Simulation summary

| Compound | System | Theory | Remark | Result |
|---|---|---|---|---|
| α-Ga2O3 in space group R-3c with Ge on 1.56% of its Ga sites, N(Ge) = 6.5×10²⁰ cm⁻³ | periodic dopants in the neutral charge state, lattice vectors of the r2SCAN-relaxed undoped host, spin-orbit effects omitted | r²SCAN | not checked against measurements | shift of the valence band edge on doping (aligned at the host's cores) -0.019 eV; spectral weight kept by the valence band edge 98 %; share of the valence band edge on Ge 0.0 %; shift of the conduction band edge on doping (aligned at the host's cores) -0.075 eV; spectral weight kept by the conduction band edge 99 %; share of the conduction band edge on Ge 2.0 % |
| InN:Te (P6_3mc, N_Te = 8.9×10²⁰ cm⁻³, substitutional on 2.78% of the N sublattice) | periodic dopants in the neutral charge state, lattice vectors of the r2SCAN-relaxed undoped host, spin-orbit effects omitted | LAK on r2SCAN geometries | not checked against measurements | shift of the valence band edge on doping (aligned at the host's cores) 0.015 eV; spectral weight kept by the valence band edge 91 %; share of the valence band edge on Te 6.3 %; shift of the conduction band edge on doping (aligned at the host's cores) -0.001 eV; spectral weight kept by the conduction band edge 96 %; share of the conduction band edge on Te 1.0 % |
| ZnTe (F-43m) with Li on 1.56% of the Zn sites (2.8×10²⁰ cm⁻³) | periodic array of neutral dopants, at the undoped r2SCAN+rVV10 lattice, no spin-orbit coupling | LAK on r2SCAN geometries | not checked against measurements | shift of the valence band edge on doping (aligned at the host's cores) 0.031 eV; spectral weight kept by the valence band edge 98 %; share of the valence band edge on Li 0.2 %; shift of the conduction band edge on doping (aligned at the host's cores) 0.031 eV; spectral weight kept by the conduction band edge 97 %; share of the conduction band edge on Li 0.0 % |
| V-doped β-Ga2O3 (C2/m, 1.67% of Ga sites substituted, 6.3×10²⁰ cm⁻³) | periodic supercell, dopant charge state q = 0, site next to 6 O, undoped r2SCAN cell parameters, SOC not included | r²SCAN | not checked against measurements | shift of the valence band edge on doping (aligned at the host's cores) -0.006 eV; spectral weight kept by the valence band edge 100 %; share of the valence band edge on V 0.1 %; spin splitting of the valence band edge (minority minus majority) 0.001 eV; shift of the conduction band edge on doping (aligned at the host's cores) 0.045 eV; spectral weight kept by the conduction band edge 99 % |
| fluorine-doped GeO2 in the rutile (P42/mnm) structure (F on 3.12% of O sites, 2.2×10²¹ F atoms per cm³) | periodic dopants in the neutral charge state, lattice vectors of the r2SCAN-relaxed undoped host, spin-orbit effects omitted | HSE06 on r2SCAN geometries | not checked against measurements | shift of the valence band edge on doping (aligned at the host's cores) -0.096 eV; spectral weight kept by the valence band edge 97 %; share of the valence band edge on F 0.4 %; shift of the conduction band edge on doping (aligned at the host's cores) -0.365 eV; spectral weight kept by the conduction band edge 98 %; share of the conduction band edge on F 0.8 % |
| 4H-SiC (P63mc) with Ti on 2.78% of the Si sites (1.3×10²¹ cm⁻³) | periodic array of neutral dopants, site beside 4 C (quasi-cubic), at the undoped r2SCAN lattice, site symmetry 3m, no spin-orbit coupling | TASK on r2SCAN geometries | not checked against measurements; another form is close in energy, and other methods may prefer it | shift of the valence band edge on doping (aligned at the host's cores) -0.081 eV; spectral weight kept by the valence band edge 95 %; share of the valence band edge on Ti 1.2 %; shift of the conduction band edge on doping (aligned at the host's cores) -0.072 eV; spectral weight kept by the conduction band edge 80 %; share of the conduction band edge on Ti 42 % |
| 2H-MoSe2 (space group P63/mmc) with Ti replacing 4.17% of the Mo atoms (6.7×10²⁰ cm⁻³) | bulk layered structure, periodically repeated neutral impurities, r2SCAN+rVV10 lattice of the pure host, spin-orbit coupling not included | r2SCAN on r2SCAN+rVV10 geometries | not checked against measurements | shift of the valence band edge on doping (aligned at the host's cores) 0.126 eV; spectral weight kept by the valence band edge 87 %; share of the valence band edge on Ti 4.5 %; shift of the conduction band edge on doping (aligned at the host's cores) 0.052 eV; spectral weight kept by the conduction band edge 96 %; share of the conduction band edge on Ti 0.4 % |
| O-substituted BP (F-43m, P-site dopant fraction 3.12%, dopant concentration 1.3×10²¹ cm⁻³) | periodic doping, neutral charge state, lattice vectors held at pristine r2SCAN values, 3m symmetry at the dopant, SOC off | r²SCAN | not checked against measurements | shift of the valence band edge on doping (aligned at the host's cores) -0.125 eV; spectral weight kept by the valence band edge 80 %; share of the valence band edge on O 1.9 %; spin splitting of the valence band edge (minority minus majority) 0.054 eV; shift of the conduction band edge on doping (aligned at the host's cores) 0.064 eV; spectral weight kept by the conduction band edge 85 % |
| rutile GeO2 (P42/mnm) with Sb on 4.17% of the Ge sites (1.5×10²¹ cm⁻³) | periodic array of neutral dopants, at the undoped r2SCAN lattice, no spin-orbit coupling | HSE06 on r2SCAN geometries | not checked against measurements | shift of the valence band edge on doping (aligned at the host's cores) -0.072 eV; spectral weight kept by the valence band edge 99 %; share of the valence band edge on Sb 0.0 %; shift of the conduction band edge on doping (aligned at the host's cores) -0.265 eV; spectral weight kept by the conduction band edge 98 %; share of the conduction band edge on Sb 6.0 % |
| InN:Ge (P6_3mc, N_Ge = 4.5×10²⁰ cm⁻³, substitutional on 1.39% of the In sublattice) | periodic dopants in the neutral charge state, lattice vectors of the r2SCAN-relaxed undoped host, spin-orbit effects omitted | TASK on r2SCAN geometries | not checked against measurements | shift of the valence band edge on doping (aligned at the host's cores) -0.024 eV; spectral weight kept by the valence band edge 98 %; share of the valence band edge on Ge 0.1 %; shift of the conduction band edge on doping (aligned at the host's cores) -0.051 eV; spectral weight kept by the conduction band edge 99 %; share of the conduction band edge on Ge 0.7 % |
| anatase-phase TiO2 (space group I41/amd) with 1.56% of the Ti atoms replaced by Ge (4.6×10²⁰ cm⁻³) | periodic dopants in the neutral charge state, lattice vectors of the r2SCAN-relaxed undoped host, spin-orbit effects omitted | r²SCAN | not checked against measurements | shift of the valence band edge on doping (aligned at the host's cores) 0.002 eV; spectral weight kept by the valence band edge 100 %; share of the valence band edge on Ge 0.0 %; shift of the conduction band edge on doping (aligned at the host's cores) 0.022 eV; spectral weight kept by the conduction band edge 98 %; share of the conduction band edge on Ge 0.0 % |
| O-substituted BAs (F-43m, 1.56% O occupancy on the As site, 5.7×10²⁰ cm⁻³) | periodically arranged neutral dopants, cell fixed to the undoped r2SCAN one, site point group mm2, spin-orbit interaction omitted | TASK on r2SCAN geometries | not checked against measurements; another form is close in energy, and other methods may prefer it | shift of the valence band edge on doping (aligned at the host's cores) -0.047 eV; spectral weight kept by the valence band edge 80 %; share of the valence band edge on O 1.3 %; spin splitting of the valence band edge (minority minus majority) -0.014 eV; shift of the conduction band edge on doping (aligned at the host's cores) 0.012 eV; spectral weight kept by the conduction band edge 65 % |